When orthorhombic NaPbF3 (space group Cmcm) is calculated with r2SCAN meta-GGA, the calculated least direct gap is 4.30 eV.
We ran r2SCANh on Sr2RuH4 (space group Cmcm) and found that its calculated least direct gap is 0.54 eV, its density is 4.27 g/cm³ and its energy above competing phases is 109 meV/atom.
We ran DFT (PBE) on tetragonal BaSr2Hf2O7 (space group I4/mmm) and found that its calculated least direct gap is 3.75 eV.
We ran rev-vdW-DF2 on BiIrS3 (space group R-3) and found that its calculated least direct gap is 0.36 eV.
When KTlBr2 (space group R-3m) is calculated with HSE06 hybrid DFT, the calculated least direct gap is 4.11 eV.
We ran r2SCAN+U on orthorhombic Y2FeSbO7 (space group Imma) and found that its calculated least direct gap is 2.59 eV.
We ran r2SCAN+rVV10 on tetragonal KCuGaF6 (space group P4/nmm) and found that its calculated least direct gap is 1.19 eV.
When tetragonal TlGaTe2 (thallium gallium telluride) (space group I4/mcm) is calculated with r2SCAN+rVV10, the calculated least direct gap is 0.75 eV.